Computed values

Calculations on AlGa3Sb3As (space group Amm2) with DFT-PBE yield a theoretical band gap of 0.00 eV.
Calculations on HfSnS4 (space group I-4m2) with DFT-r2SCAN yield an a-axis length of 4.993 angstrom, a c lattice constant of 12.19 angstrom, a ρ of 4.650 g/cc, an average nearest-neighbour interatomic distance of 2.512 angstrom and an average bond length from Hf to its 6 closest atoms of 2.534 angstrom.
Calculations on the (11-20) Si3C surface (space group R3m) (film 9.9 angstroms in thickness) with DFT-PBEsol yield a surface energy of 0.97 J/m2.
Calculations on the (001) surface of OsO2 (space group P42/mnm) (8.0 Å film) with PW91 yield a surface energy of 2.12 J/m2.
Calculations on the (100) KCo2SbAs surface (space group I4mm) (film 5.7 angstroms in thickness) with DFT-PBEsol yield an average nearest-neighbour interatomic distance of 2.499 angstrom, a film thickness measured between the outermost atomic centers of 4.685 angstrom and a shortest interatomic contact of 2.212 angstrom.
Calculations on the (010) Ge2N2O surface (space group Cmc21) (film 8.8 angstroms in thickness) with HSE06@PBE yield a theoretical band gap of 2.90 eV.
With rSCAN, we obtain for a 2D sheet of ZrSSe (space group P3m1) (layer count 1) (remark: doubtful) a CBM depth below vacuum of 5.19 eV.
Calculations on HfTaNbC3 (space group Imm2) with WC yield an electronic density of states near the Fermi level (within about 0.2 eV) of 0.295 states/eV per atom.